Simulation summary

Formula  System  Method  Remark  Result
wurtzite CdS  tungsten-on-cadmium substitution, best-case growth conditions for incorporation, μ_W = 0 eV and μ_Cd = -0.2 eV with the elemental standard states as zero  r2SCAN+rVV10 with HSE06 band edges  an unsure finite-size correction; not checked against measurements  formation energy with Fermi level at valence band top (charge +3) -0.18 eV
amorphous indium gallium zinc oxide with an atomic ratio of In:Ga:Zn = 2:1:3  O atom (bonded to 1 In and 3 Zn; 2.90 Å from the defect) at an O vacancy holding one H (charge -1; as H on metal; the missing O was bonded to 2 In and 2 Zn; nearest metals Zn at 1.9 Å, In at 1.9 Å, Zn at 2.3 Å, In at 2.6 Å and Zn at 3.7 Å)  HSE06 on r2SCAN geometries  such values missed their lab check; a learned potential made the glass; it may ionize in a larger cell; metals trap two of the electrons, and in HSE06 such forms are almost never as stable as charge +1  quadrupole coupling C_Q of ¹⁷O -3.05 MHz
the gas-phase dissociative electron attachment e⁻ + NHSiMe3 → (CH3)2SiNH⁻ + CH3  parent molecule: trimethylsilylaminyl radical  B2GP-PLYP-D3(BJ)//ωB97X-D3(BJ)  not checked against measurements  thermochemical threshold energy at 0 K 1.67 eV
Si(111) with singly terminated top-layer atoms (2.6 per nm² carrying Br instead of H, any others keeping H)  recoil ejection of Br from the surface, PKA: outermost Br with 1 Br–Si bond to the surface, E_PKA = 4.817 eV, direction: outward normal, cell: 1.15 nm², temperature: 0 K, one trajectory  r2SCAN molecular dynamics  -  kinetic energy of the Br along the normal (at 16.19 fs) 3.95 eV; kinetic energy of the Br along the normal (at 33.79 fs) 2.80 eV; kinetic energy of the Br along the normal (at 55.79 fs) 1.76 eV; kinetic energy of the Br along the normal (at 82.19 fs) 1.00 eV; kinetic energy of the Br along the normal (at 117.39 fs) 0.68 eV
aqueous half-reaction [Sb(OH)5(H2O)] + 2 H⁺ + 2 e⁻ ⇌ [Sb(OH)3] + 3 H2O  -  LC-ωPBE-D3(BJ)/SMD//B3LYP-D4 with no outer waters  the same calculation in ωB97M-V/SMD missed its lab check; the method's mean absolute error on like measurements is 0.44 V  standard reduction potential vs SHE 0.75 V
the reactant complex of the gas-phase abstraction Ru(C6H6)(chd) + OH → Ru(cyclo[CH2CHCHCHCHCH])(C6H6) + H2O  doublet; chd: 1,3-cyclohexadiene  PW6B95-D3(BJ)//ωB97X-D3(BJ)  not checked against measurements  enthalpy at 298 K relative to the separated reactants -138.7 kJ/mol
a-InGaZnO4 obtained at a quenching rate of 270 K ps⁻¹  O atom (neighbours Zn at 2.00 Å (which has 4 O), Ga at 2.00 Å (5 O), In at 2.12 Å (6 O), Zn at 2.22 Å (4 O)), defect-free quenched model 4 in its rearranged, lower-energy state, convolved with a 1 eV broadening function, energy axis calibrated on the observed ZnO peak  r2SCAN with half a core hole  such values missed their lab check; a learned potential made the glass  onset of the O K-edge absorption (where the cross-section reaches 0.25 Mb) 531.62 eV; centroid of the O K-edge absorption (over 528 to 548 eV) 538.70 eV; peak energy of the O K-edge absorption (1st of 2 peaks) 534.9 eV; peak energy of the O K-edge absorption (2nd of 2 peaks) 539.6 eV
wurtzite GaN with Zr on 6.25% of the cation sites and compensating vacancies on 2.08% of the cation sites  stress-free, one quasi-random Ga44Zr3N48 cell, uniform polarization reversal through the layered hexagonal structure  DFT (PBEsol)  the same calculation in r2SCAN+rVV10 missed its lab check; real films switch at far lower fields  intrinsic coercive field from the path's steepest slope (forward) 30.1 MV/cm; intrinsic coercive field from the path's steepest slope (backward) 30.1 MV/cm